- Ge dangling bond back-bonded to three Ge atoms near the HfO₂/Ge(001) interface, 0.7 Å into the Ge from interface 2, the lower (001) face of Ge against HfO2, total charge 0, reaction: Ge• + H2 → Ge-H + H: DFT-r2SCAN (remark: one path at one site in one model; the released atom ends up bonded, not free; an end point may not be fully relaxed; not checked against measurements) EIS − E(DB⁰) − E(H₂, gas) 0.44 eV, energy of the separated products relative to the separated reactants 1.53 eV
- a 6-atom Rh cluster on Ru(0001), lowest flat-lying form: r2SCAN+rVV10 (remark: the program warned about an electronic state) shortest Rh-Rh distance in the cluster 2.63 angstrom, nearest-neighbour distance to surface Ru 2.51 angstrom, sum of the Bader charges of the cluster atoms -0.82 e, total Hirshfeld spin moment of the cluster 2.4 μB, cluster adhesion energy referenced to the unrelaxed gas-phase cluster in its supported shape (positive means bound) 19.15 eV
- Hf (space group P63/mmc), N migration by the interstitial mechanism, in the slowest direction, nearly isotropic: r2SCAN+rVV10 + harmonic transition-state theory on rescaled r2SCAN geometries and vibrations (remark: the same calculation in r2SCAN missed its lab check on diffusivities) log10 of the diffusion coefficient in m²/s at 100 °C -44.7, log10 of the diffusion coefficient in m²/s at 400 °C -27.5, log10 of the diffusion coefficient in m²/s at 800 °C -19.5, apparent activation energy of the diffusion coefficient at 400 °C 2.86 eV, common logarithm of the diffusion frequency factor D₀ in m²/s at 400 °C -6.1
- wurtzite AlN, Taᵢ center, charge +5, no free-carrier scattering, averaged over directions: PBEsol (partly with r2SCAN force constants) + T-matrix and Boltzmann transport (remark: the same calculation in r2SCAN missed its lab check on dopants that give free carriers; the defect's scattering is probably a little low) defect concentration nd that lowers κL by 10% at 300 K 1.3e+18 per cm³, defect concentration nd that lowers κL by 50% at 300 K 1.8e+19 per cm³
- 4H-SiC, V_Si-P_Si, 4H polytype, charge -3, on the Si site with 4 C at 1.88 to 1.89 Å and the Si site with 4 C at 1.89 to 1.90 Å, atom: C with 1 P at 1.69 Å and 2 Si at 1.81 Å, 1.7 Å from the defect: HSE06 ΔSCF on r2SCAN geometries (remark: such values missed their lab check) C 1s binding energy shift with respect to the corresponding site in the pristine bulk -2.14 eV, C 1s XPS chemical shift vs. the mean of all carbon sites in the defect-free crystal -2.17 eV
- 4-atom silver nucleus on the clean NiAl(110) surface, lowest form found, unreacted with the surface: RPBE (remark: the same calculation in r2SCAN+rVV10 missed its lab check; a larger cell may hold a lower, longer shape) binding energy per atom relative to isolated adatoms (positive = bound) 0.01 eV, E_detach (one atom to an isolated adatom) -0.04 eV, energy per atom relative to the bulk metal 0.04 eV, mean adsorption energy per atom relative to free atoms (positive = exothermic) 1.98 eV, energy cost of dividing into two surface-bound clusters with 2 and 2 atoms -0.03 eV
- neutral Na atom interacting with a neutral S atom in vacuum, lowest electronic state found, head-on collision, by centre-of-mass energy: scalar-relativistic ωB97M-V (remark: not checked against measurements) closest-approach distance at 1 eV 1.733 angstrom, closest-approach distance at 3 eV 1.616 angstrom, closest-approach distance at 10 eV 1.381 angstrom, closest-approach distance at 30 eV 1.084 angstrom, closest-approach distance at 100 eV 0.798 angstrom, closest-approach distance at 300 eV 0.590 angstrom
- gas-phase reaction Al(CH3CH(CH2)CH3)2(CH3O) → Al(CH3CH(CH2)CH3)2 + CH3O: PBE0-D3(BJ) (remark: not checked against measurements) reaction enthalpy ΔrH at T = 298 K 455.8 kJ/mol, reaction entropy change, ΔSr, at 298 K and 1 bar 166 J/(mol K)